Simulation summary

Q: What does ωB97M-V//ωB97X-D3(BJ) give for the gas-phase dissociative ionization e⁻ + Ti(NMe2)(OH)2 → Ti(NMe2)(OH) + OH⁺ + 2 e⁻ (remark: not checked against measurements)?
A: The thermochemical reaction threshold ΔE(0 K) is 18.24 eV.